SnGe6Si (space group P3m1) was studied in r²SCAN, where its enthalpy of formation equals 0.07 eV/atom.
Pb6S3SeTe2 (space group C2/m) was studied in r²SCAN, where its cell volume per atom equals 29.7 Å³ per atom.
WPt2Cu (space group P4/mmm) (+1.5% biaxial strain in the (100) plane) was studied in WC, where its DOS near EF (about ±0.2 eV) equals 0.479 states/eV per atom and its mean magnitude of the group velocity on the Fermi surface equals 5.429 10⁵ m/s.
TiSi (titanium monosilicide) (space group P4/mmm) (on the lattice of TiAl) was studied in r²SCAN, where its average nearest-neighbor distance equals 2.814 Å and its mean bond length between the Si site and its 12 nearest neighbours equals 2.832 Å.
Within r²SCAN, LaYSeP (space group R3m) is found to have an enthalpy of formation of -2.09 eV/atom.
InGaS2 (space group Pmn21) was studied in GGA-PBEsol (remark: doubtful: it relaxed to a cell whose proportions differ from the given one's by over 8%), where its compression modulus equals 36 GPa.
Pb5SSe2Te2 (space group R-3m) was studied in r²SCAN, where its cell length a equals 4.440 Å, its c equals 54.31 Å, its calculated density equals 7.957 g cm⁻³ and its average nearest-neighbor distance equals 3.116 Å.
Zn2Cd2Se2TeS (space group P1) was studied in GGA-PBEsol, where its compression modulus equals 57 GPa.